Simulation summary

With MACE-MPA-0 (machine-learned potential), we obtain for WAlF6 (space group Fm-3m) (remark: without LO-TO splitting) a top zone-centre optical mode of 625 cm-1. With PET-OMat-S (machine-learned potential), we obtain for ScRuIn5 (space group P4/mmm) (remark: without LO-TO splitting) a top zone-centre optical mode of 203 cm-1. With PBEsol, we obtain for CrTa4NbSi6 (space group P2/m) (remark: without LO-TO splitting) a top zone-centre optical mode of 444 cm-1. Calculations on CoMoNbTi (space group #44) with PBEsol (remark: without LO-TO splitting) yield a top zone-centre optical mode of 285 cm-1. Calculations on Al₃Ga₂BN₆ (space group #146) with PET-OMat-S (machine-learned potential) (remark: without LO-TO splitting) yield a top zone-centre optical mode of 773 cm-1. With PET-OMat-S (machine-learned potential), we obtain for ZrTl2Ga (space group I4/mmm) (remark: without LO-TO splitting) a top zone-centre optical mode of 153 cm-1. Calculations on Ni₄Pt₄Mo (space group #139) with EAM (force field) (remark: without LO-TO splitting) yield a top zone-centre optical mode of 246 cm-1. With GFN1-xTB (tight binding), we obtain for HgPb₅Se₃Te₃ (space group #156) (remark: without LO-TO splitting) a top zone-centre optical mode of 191 cm-1. With PBEsol, we obtain for alpha-NbO₂ (space group #88) (+1% biaxial strain in the (001) plane, other dimensions held) (remark: without LO-TO splitting) a top zone-centre optical mode of 724 cm-1. With r2SCAN+D3(BJ), we obtain for C₂₈H₂₂O₂S₄ (space group #14) (at 2 GPa) (remark: without LO-TO splitting) a top zone-centre optical mode of 3256 cm-1. Calculations on WY₂ (space group #139) (at 8 GPa) with r2SCAN (remark: without LO-TO splitting) yield a top zone-centre optical mode of 189 cm-1. With PET-OMat-S (machine-learned potential), we obtain for Nb4C3P (space group R-3m) (remark: without LO-TO splitting) a top zone-centre optical mode of 611 cm-1. Calculations on SnGd₃N (space group #221) with MACE-MPA-0 (machine-learned potential) (remark: without LO-TO splitting) yield a top zone-centre optical mode of 280 cm-1. Calculations on CuPtBa₂Sb₂ (space group #187) with HSE06 (remark: without LO-TO splitting) yield a top zone-centre optical mode of 178 cm-1. With PET-OMat-S (machine-learned potential), we obtain for Au₅ZnP (space group #123) (remark: without LO-TO splitting) a top zone-centre optical mode of 186 cm-1. Calculations on Al₄Mo (space group #87) with PBEsol (remark: without LO-TO splitting) yield a top zone-centre optical mode of 376 cm-1. Calculations on MgNaSb (space group #129) (+2% uniaxial strain along [110], other dimensions held) with PBEsol (remark: without LO-TO splitting) yield a top zone-centre optical mode of 274 cm-1. With MACE-MPA-0 (machine-learned potential), we obtain for BaNiGe2 (space group R-3m) (remark: without LO-TO splitting) a top zone-centre optical mode of 177 cm-1. Calculations on In₂CoSiO₆ (space group #146) with CHGNet 0.3.0 (machine-learned potential) (remark: without LO-TO splitting) yield a top zone-centre optical mode of 659 cm-1. Calculations on Sn₃Cr (space group #139) with PBEsol (remark: without LO-TO splitting) yield a top zone-centre optical mode of 133 cm-1. With EAM (force field), we obtain for Pd₃Pt₂ (space group #139) (remark: without LO-TO splitting) a top zone-centre optical mode of 197 cm-1. With HSE12s+SOC, we obtain for Bi₂CdGa (space group #225) (remark: without LO-TO splitting) a top zone-centre optical mode of 74 cm-1. Calculations on RhFeBaO₆ (space group #149) with PBEsol (remark: doubtful; without LO-TO splitting) yield a top zone-centre optical mode of 658 cm-1. Calculations on Ti₃S (space group #182) with r2SCAN (remark: without LO-TO splitting) yield a top zone-centre optical mode of 495 cm-1.